Computed values

compound & symmetry & theory & result \\
\hline
BaAgP & P6_3/mmc & r²SCAN+rVV10 & mean Bader basin volume (Ba) 26.1 Å³; mean Bader basin volume (Ag) 22.8 Å³; mean Bader basin volume (P) 28.2 Å³ \\
Ba2Au5Sn3 & Ibam & DFT-r2SCAN & mean Bader basin volume (Ba) 26.6 Å³; mean Bader basin volume (Au) 27.0 Å³; mean Bader basin volume (Sn) 23.2 Å³ \\
SrWON2 & P1 & DFT-r2SCAN & mean Bader basin volume (Sr) 15.6 Å³; mean Bader basin volume (W) 9.7 Å³; mean Bader basin volume (O) 12.6 Å³; mean Bader basin volume (N) 13.3 Å³ \\
Fe7Pd6 & Pbam & DFT-r2SCAN & mean Bader basin volume (Fe) 10.9 Å³; mean Bader basin volume (Pd) 16.6 Å³ \\
Na2Cr2NpS6 & C2/m & DFT-r2SCAN & mean Bader basin volume (Na) 9.5 Å³; mean Bader basin volume (Cr) 9.9 Å³; mean Bader basin volume (Np) 18.6 Å³; mean Bader basin volume (S) 28.9 Å³ \\
Nb2OF8 & P2/c & r²SCAN+rVV10 & mean Bader basin volume (Nb) 9.0 Å³; mean Bader basin volume (O) 15.3 Å³; mean Bader basin volume (F) 15.3 Å³ \\
PaNpO6 & I4/mmm & DFT-r2SCAN & mean Bader basin volume (Pa) 16.7 Å³; mean Bader basin volume (Np) 13.6 Å³; mean Bader basin volume (O) 17.6 Å³ \\
AgSF & P-1 & DFT-r2SCAN & mean Bader basin volume (Ag) 17.7 Å³; mean Bader basin volume (S) 19.0 Å³; mean Bader basin volume (F) 14.3 Å³ \\
KNaPt(CN)4·3H2O & Cc & r²SCAN+rVV10 & mean Bader basin volume (K) 20.8 Å³; mean Bader basin volume (Na) 8.7 Å³; mean Bader basin volume (Pt) 17.9 Å³; mean Bader basin volume (C) 10.5 Å³; mean Bader basin volume (O) 20.0 Å³; mean Bader basin volume (N) 21.3 Å³ \\
V6CoNi & Pm-3 & DFT-r2SCAN & mean Bader basin volume (V) 11.2 Å³; mean Bader basin volume (Co) 16.1 Å³; mean Bader basin volume (Ni) 15.7 Å³ \\
BaAu6Ge3 & R3 & DFT-r2SCAN & mean Bader basin volume (Ba) 24.8 Å³; mean Bader basin volume (Au) 24.2 Å³; mean Bader basin volume (Ge) 17.2 Å³ \\
C15H13NO5 & P1 & r²SCAN+rVV10 & mean Bader basin volume (C) 9.6 Å³; mean Bader basin volume (H) 6.0 Å³; mean Bader basin volume (O) 15.7 Å³; mean Bader basin volume (N) 7.1 Å³ \\
Ba3MgZn & Cmcm & DFT-r2SCAN & mean Bader basin volume (Ba) 41.0 Å³; mean Bader basin volume (Mg) 47.5 Å³; mean Bader basin volume (Zn) 46.9 Å³ \\
C6H16Cl6HfN2S2 & P2_1/c & r²SCAN+rVV10 & mean Bader basin volume (N) 11.0 Å³; mean Bader basin volume (H) 5.7 Å³; mean Bader basin volume (Hf) 11.4 Å³; mean Bader basin volume (C) 9.3 Å³; mean Bader basin volume (S) 27.2 Å³; mean Bader basin volume (Cl) 32.1 Å³ \\
Cs3VO3S & P2_1/m & r²SCAN+rVV10 & mean Bader basin volume (Cs) 34.8 Å³; mean Bader basin volume (V) 8.1 Å³; mean Bader basin volume (O) 17.8 Å³; mean Bader basin volume (S) 36.0 Å³ \\
La2Au3Zn2 & Cmcm & DFT-r2SCAN & mean Bader basin volume (La) 22.3 Å³; mean Bader basin volume (Au) 27.2 Å³; mean Bader basin volume (Zn) 15.9 Å³ \\
Co21Sn2B6 & Fm-3m & DFT-r2SCAN & mean Bader basin volume (Co) 10.3 Å³; mean Bader basin volume (Sn) 14.8 Å³; mean Bader basin volume (B) 7.5 Å³ \\
Na3SbO4 & P2/c & DFT-r2SCAN & mean Bader basin volume (Na) 8.0 Å³; mean Bader basin volume (Sb) 9.5 Å³; mean Bader basin volume (O) 15.8 Å³ \\
CaZnAs & C2/m & DFT-r2SCAN & mean Bader basin volume (Ca) 14.6 Å³; mean Bader basin volume (Zn) 18.6 Å³; mean Bader basin volume (As) 34.8 Å³ \\
C14H14OSe & P-1 & r²SCAN+rVV10 & mean Bader basin volume (C) 10.5 Å³; mean Bader basin volume (H) 6.3 Å³; mean Bader basin volume (O) 15.8 Å³; mean Bader basin volume (Se) 27.5 Å³ \\
Y3Co2Ge3 & Cmcm & DFT-r2SCAN & mean Bader basin volume (Y) 15.9 Å³; mean Bader basin volume (Co) 16.9 Å³; mean Bader basin volume (Ge) 23.7 Å³ \\
CaTa2Ru3 & P4/mmm & DFT-r2SCAN & mean Bader basin volume (Ca) 12.9 Å³; mean Bader basin volume (Ta) 13.2 Å³; mean Bader basin volume (Ru) 21.2 Å³ \\
Y8CuAg2 & Cm & DFT-r2SCAN & mean Bader basin volume (Y) 25.5 Å³; mean Bader basin volume (Cu) 33.4 Å³; mean Bader basin volume (Ag) 37.4 Å³ \\
Lu2ReB6 & Pbam & DFT-r2SCAN & mean Bader basin volume (Lu) 12.0 Å³; mean Bader basin volume (Re) 15.0 Å³; mean Bader basin volume (B) 8.9 Å³ \\
BiFe2InO6 & R3 & r²SCAN+U & mean Bader basin volume (Bi) 16.8 Å³; mean Bader basin volume (Fe) 7.7 Å³; mean Bader basin volume (In) 12.4 Å³; mean Bader basin volume (O) 12.4 Å³ \\
NiPt6Sn & P4/mmm & DFT-r2SCAN & mean Bader basin volume (Ni) 9.9 Å³; mean Bader basin volume (Pt) 16.6 Å³; mean Bader basin volume (Sn) 13.4 Å³ \\
SrPdAg4 & F-43m & DFT-r2SCAN & mean Bader basin volume (Sr) 17.6 Å³; mean Bader basin volume (Pd) 24.5 Å³; mean Bader basin volume (Ag) 19.6 Å³ \\
SrRhGa3 & P6_3/mmc & DFT-r2SCAN & mean Bader basin volume (Sr) 18.3 Å³; mean Bader basin volume (Rh) 20.0 Å³; mean Bader basin volume (Ga) 20.5 Å³ \\
Fe5NiIr4 & P4/mmm & DFT-r2SCAN & mean Bader basin volume (Fe) 9.6 Å³; mean Bader basin volume (Ni) 12.3 Å³; mean Bader basin volume (Ir) 17.4 Å³ \\
YCuSnTe2Se & Cmcm & r²SCAN+rVV10 & mean Bader basin volume (Y) 15.5 Å³; mean Bader basin volume (Cu) 15.4 Å³; mean Bader basin volume (Sn) 24.4 Å³; mean Bader basin volume (Te) 36.3 Å³; mean Bader basin volume (Se) 28.7 Å³ \\
La2MgPd3P4 & P-4m2 & DFT-r2SCAN & mean Bader basin volume (La) 21.3 Å³; mean Bader basin volume (Mg) 5.9 Å³; mean Bader basin volume (Pd) 18.4 Å³; mean Bader basin volume (P) 20.7 Å³ \\
SrPd4Si & Pmma & DFT-r2SCAN & mean Bader basin volume (Sr) 17.9 Å³; mean Bader basin volume (Pd) 19.7 Å³; mean Bader basin volume (Si) 11.5 Å³ \\